When an N atom (bonded to H, C and Si, and to Si of the surface) of intact adsorbed SiH2(NHtBu)2 on bare, unpassivated NiSi(010) (space group No. 62, Pnma setting, b shortest) (at a coverage of 0.44/nm²) is calculated with r2SCAN+rVV10 (remark: the thin slab distorts; the surface is metastable, as it has a lower form), the N–H bond length is 1.03 Å, the N–C bond length is 1.53 Å, the N–Si bond length is 1.89 Å, the interatomic distance of the N-Si bond (adsorbate to substrate) is 1.96 Å and the height relative to the topmost heavy atom of the surface before adsorption is 1.8 Å.